Calculations on a Sn dopant on an In site (site 8 of 8) in Mg2In4Ga in P1 (substitution level 1/16) with HSE06 yield a substitution energy of 0.09 eV.
With SevenNet-l3i5 (machine-learned potential), we obtain for a Ni dopant on a Co site (4-fold site) in FeCo6P4 in P-6m2 (substitution level 1/18) (remark: not the ground state) a substitution energy of 0.04 eV.
With r2SCAN+rVV10, we obtain for Cu substituting for Mn in TiMoMn4 in F-43m (1 in 16) a substitution energy of 0.24 eV.
With HSE06, we obtain for a Co dopant on a Ni site in Y2NiZn in Fm-3m (substitution level 1/8) a substitution energy of 0.98 eV.